Computed values

NbSbCl in P3m1 | TPSS | calculated energy gap: 0.00 eV
ScAuAl in F-43m | MACE-MPA-0 (machine-learned potential) | Hill shear modulus: 21.15 GPa | polycrystalline Young's modulus (Hill): 57.50 GPa | elastic tensor component C11: 96.58 GPa | elastic tensor component C12: 54.12 GPa | elastic tensor component C44: 21.09 GPa | ν_VRH: 0.360
InAl3O6 (indium aluminum oxide) in R-3, ordering with R-3 symmetry, 50% of pairs unlike | HSE06@PBE | calculated energy gap: 5.21 eV
YSiGeNbO8 in I-4m2 | LDA | hole eff. mass (directional harmonic avg.): 2.833 mₑ | Hill shear modulus: 92.50 GPa | polycrystalline Young's modulus (Hill): 243.1 GPa | elastic tensor component C11: 397.5 GPa | elastic tensor component C12: 76.92 GPa
TlFeO3 (thallium iron oxide) in R-3c, ISPIN = 1 | PBE | cell length a: 5.385 Å | c lattice constant: 12.92 Å | calculated density: 9.464 g cm⁻³ | mean NN distance: 2.003 Å
In2AlP2Sb in I-4m2, +1.5% biaxial strain in the (001) plane | PET-MAD-S 1.6 (machine-learned potential) (remark: without LO-TO splitting) | highest-frequency Γ mode without LO–TO splitting: 373 cm^-1
InLiO (indium lithium oxide) in P4/mmm | PBEsol | lowest q = 0 optical phonon frequency ν_opt (minus sign if imaginary): 82.21 cm^-1
KAsO2 (potassium metaarsenite) in R-3m | HSE06@PBE | calculated energy gap: 1.51 eV
Ba2BiTaO6 in P4/mmm, at 2.5 GPa | PBE | electronic density of states near the Fermi level (within about 0.2 eV): 0.085 states/eV per atom
intermetallic Cu2Co3Ni3 in R-3m, at p = 10 GPa | PBE | total magnetic moment per atom: 0.81 Bohr magnetons per atom
Pb2ZrHfO6 (lead zirconium hafnium oxide) in P4mm, +1% equibiaxial strain in (001) | PBE | lattice strain Δd/d0 of the (001) planes: -0.954 %
InGaAl2O6 in Cm | PET-OMat-S (machine-learned potential) | atomic volume: 11.2 Å3/atom
ZnSnCSe in I212121, under uniaxial strain of +0.75% in the [010] direction | PBE+D3 | atomic volume: 19.8 Å3/atom
Sn3SiO8 in Cmmm, +3% biaxial strain in the (100) plane | GLLB-SC | hole eff. mass (directional harmonic avg.): 1.835 mₑ
intermetallic Fe4Ni in Fmmm, +1% equibiaxial strain in (001) | PBEsol | electronic density of states near the Fermi level (within about 0.2 eV): 1.091 states/eV per atom | spin polarisation of the electronic states near the Fermi level: 9.01 % | max. atomic spin moment ms: 2.372 μB | elastic strain energy: 2.159 meV atom⁻¹ | mean in-plane stress σ∥ (positive = tensile): 3.270 GPa
HfSSe, 2D sheet, in-plane strain: +2%, biaxial | HSE06@PBE | ionization energy: 6.48 eV